crystal  symmetry  case  functional  closest cadmium–oxygen distance, charge state -2 [Å]  off-center distance of the Cd dopant, charge state -2 [Å]  closest cadmium–oxygen distance, charge state -4 [Å]  off-center distance of the Cd dopant, charge state -4 [Å]
HfSiO4  I41/amd  Cd on Si's site  DFT-r2SCAN  1.96  0.48  2.10  0.87